DFT results

SrMnSiO5 (space group C2/c, No. 15), neutral O vacancy (V_O), at the O-rich extreme; r2SCAN; defect formation enthalpy ΔHf: 2.2 eV
MgCu2-type ScAl2; r2SCAN; average energy of a set of vacancies: 1.81 eV
Pb2SF2 (space group I4/mmm), (001) surface; r2SCAN+rVV10; E_surf: 0.4 J m-2
Lu5Y6CuO18 (space group Cm, No. 8); r2SCAN; net magnetization: 0.0 Bohr magnetons per atom
Mg11V10O21 (space group Cm); r2SCAN; modulus of elasticity in shear: 115 GPa; modulus of elasticity in tension: 283 GPa
ordered LaGa0.5Al0.5O3 (space group R-3, No. 148); r2SCAN; calculated minimum direct band gap: 4.81 eV
ZnGaSbTe (space group Pmm2, No. 25), spin-paired calculation; r2SCAN+rVV10; crystal density: 5.64 g/cm³; cohesive energy: 2.86 eV per atom
Ag3Sb (space group P63/mmc, No. 194); r2SCAN, harmonic; min ω_opt(Γ) (r2SCAN, < 0 if imaginary): 47 cm-1; r2SCAN frequency of the highest-lying Γ phonon before the LO-TO correction: 141 cm-1; lowest cell-doubling phonon frequency (r2SCAN, negative if imaginary): 29 cm-1; frequency of the leading phonon instability in r²SCAN (negative, 0 if no mode is unstable): 0 cm-1; phonon cutoff frequency from r2SCAN: 141 cm-1; mode-averaged phonon frequency ω_avg from the r2SCAN meta-GGA: 83 cm-1
ZrVGe (space group I4/mmm, No. 139); r2SCAN; bulk modulus B: 132 GPa
ZrCoAs (space group Pnma, No. 62); r2SCAN; modulus of elasticity in shear: 95 GPa; modulus of elasticity in tension: 239 GPa
RaAc9Sb6Te3Se (space group P4/mmm); r2SCAN+rVV10; heat of formation: -1.7 eV per atom
LiZnGa3As4 (space group P-42m, No. 111); r2SCAN; hole effective mass in the heaviest direction: 0.34 mₑ; VB1–VB2 splitting at the VBM: 0.06 eV; minimum splitting between the top two valence bands near the VBM: 0.00 eV; magnitude of the exchange splitting of the valence band edge: 0.00 eV